Computed values

DFT (LDA) gives orthorhombic P1 Sn1 Te2 Y4 (Imma) (remark: doubtful: it includes the strain energy of another functional's geometry) a formation energy of -1.3 eV/atom.
DFT (r2SCAN) gives monoclinic ordered TaTiS3Te0.5Se0.5 (Cm) a formation energy of -1.2 eV/atom.
rSCAN predicts that Ag2SiSSe2 (Cmc21) has a theoretical minimum vertical band gap of 1.645 eV.
LAK predicts that rhombohedral In1 S2 Sc1 (R3m) has a formation energy of -1.6 eV/atom.